With HSE06-D3(BJ)//r²SCAN+rVV10, we obtain for the reaction O-H* + Ru(EtCp)2 → O-Ru(EtCp)* + EtCpH (Ru(EtCp)2 = bis(ethylcyclopentadienyl)ruthenium) at a full inhibitor layer of pivalic acid (bound by tBuCOOH + OH* → C5H9O2* + H2O; 2.8 per nm²), less one molecule per cell, on amorphous SiO2 surface bearing 4.1 OH groups per nm² (1.45 nm² surface unit cell) (remark: not checked against measurements; an unconfirmed saddle; one patch of a glass that a learned potential made; the slab has a lower form) a ΔE‡ relative to the separated reactants of 1.27 eV and a surface reaction barrier starting from the adsorbed state of 2.29 eV.